a shorted capacitor of polar (Pca21) Hf0.5Zr0.5O2 (001) between W(110) electrodes, 8 cation planes thick, ordered alloy, bcc W strained to fit the film, abrupt single-domain model, polarization counted from cubic fluorite, with Mo in place of the metal of the electrode's first plane at its top interface, polarized toward the top interface, at the interface that the polarization points toward by r2SCAN+rVV10 (remark: not checked against measurements; the film reconstructed here) → areal density of Hf(film)–Mo(electrode) contacts 13.9 per nm², shortest Hf(film)–Mo(electrode) distance 2.84 Å, mean contact distance d(Hf_film–Mo_electrode) 3.28 Å